{"formula": "LiMg2CoO4", "sg": "#65", "xc": "r2SCAN+rVV10", "magnetic moment [μB/atom]": 0.0}
{"formula": "lithium metaphosphate", "sg": "#40", "xc": "r2SCAN+rVV10", "magnetic moment [μB/atom]": 0.0}
{"formula": "MgCu2Al", "sg": "#225", "xc": "r2SCAN", "magnetic moment [μB/atom]": 0.0}
{"formula": "SrPdCl6", "sg": "#166", "xc": "r2SCAN+rVV10", "magnetic moment [μB/atom]": 0.0}
{"formula": "Li3AcBi2", "sg": "#164", "xc": "r2SCAN", "magnetic moment [μB/atom]": 0.0}
{"formula": "Sc2NiB2", "sg": "Cmmm", "xc": "r2SCAN", "magnetic moment [μB/atom]": 0.0}
{"formula": "CsBi2F7", "sg": "R-3m", "xc": "r2SCAN", "magnetic moment [μB/atom]": 0.0}
{"formula": "cubic CsHgCl3", "sg": "Pm-3m", "xc": "r2SCAN", "magnetic moment [μB/atom]": 0.0}
{"formula": "Rb2SeBr4", "sg": "#123", "xc": "r2SCAN+rVV10", "magnetic moment [μB/atom]": 0.0}
{"formula": "tin(II) oxysulfate", "sg": "#12", "xc": "r2SCAN", "magnetic moment [μB/atom]": 0.0}
{"formula": "ThSnTe", "sg": "#129", "xc": "r2SCAN+rVV10", "magnetic moment [μB/atom]": 0.0}
{"formula": "RbTaOCl4", "sg": "#5", "xc": "r2SCAN+rVV10", "magnetic moment [μB/atom]": 0.0}